{"formula": "rhombohedral Bi2Se3", "sg": "R-3m", "case": "Co on Bi's site", "xc": "HSE", "remark": "this charge state isn't settled", "nearest-neighbor Co-Se distance (charge state -1) [angstrom]": 2.50, "Co displacement from the ideal lattice site, charge state -1 [angstrom]": 0.38}